First-principles data

Crystal, Symmetry, Functional, Result
As3 Mn1 O9, "C222₁, no. 20", r2SCAN+U, distance between the nearest arsenic and oxygen atoms 1.64 Å; distance between the nearest manganese and oxygen atoms 1.96 Å
Fe1 O12 P4, "C2/c, no. 15", r2SCAN+U, distance between the nearest phosphorus and oxygen atoms 1.48 Å; distance between the nearest iron and oxygen atoms 1.97 Å
Ce1 Cl2 F4, "P2/m, no. 10", r2SCAN+rVV10, first-neighbor distance r(Cl–Cl) 1.99 Å; distance between the nearest cerium and fluorine atoms 2.27 Å
Li3 Mn2 Pu1 S6, "C2/m, no. 12", r²SCAN, distance between the nearest manganese and sulfur atoms 2.47 Å; distance between the nearest lithium and sulfur atoms 2.53 Å; distance between the nearest plutonium and sulfur atoms 2.66 Å
In3 Ru2 Sc3, "P6̄2m, no. 189", r²SCAN, distance between the nearest scandium and ruthenium atoms 2.77 Å; distance between the nearest ruthenium and indium atoms 2.89 Å
HfNiIrGa, F-43m, r²SCAN, distance between the nearest hafnium and iridium atoms 2.68 Å; distance between the nearest hafnium and nickel atoms 2.68 Å; distance between the nearest nickel and gallium atoms 2.68 Å
Ba2 Cd1 Ga7, "P4̄m2, no. 115", r²SCAN, first-neighbor distance r(Ga–Ga) 2.61 Å; distance between the nearest cadmium and gallium atoms 2.73 Å; distance between the nearest barium and gallium atoms 3.49 Å
potassium zinc pyrophosphate, "P4₂/mnm, no. 136", r²SCAN, distance between the nearest phosphorus and oxygen atoms 1.49 Å; distance between the nearest zinc and oxygen atoms 1.96 Å; distance between the nearest potassium and oxygen atoms 2.63 Å
Ca6 O8 Ru1, "Fm3̄m, no. 225", r²SCAN, distance between the nearest ruthenium and oxygen atoms 2.06 Å; distance between the nearest calcium and oxygen atoms 2.36 Å
K2NaAlH6, Fm-3m, r²SCAN, distance between the nearest aluminum and hydrogen atoms 1.76 Å; distance between the nearest sodium and hydrogen atoms 2.26 Å; distance between the nearest potassium and hydrogen atoms 2.85 Å
F4 Hg1 Tl4, "I4/m, no. 87", r2SCAN+rVV10, distance between the nearest thallium and fluorine atoms 2.47 Å; distance between the nearest mercury and fluorine atoms 3.17 Å
Ag1 Au1 Ba1 Sb2, "I4̄m2, no. 119", r2SCAN+rVV10, distance between the nearest silver and antimony atoms 2.81 Å; distance between the nearest gold and antimony atoms 2.81 Å; distance between the nearest barium and silver atoms 3.73 Å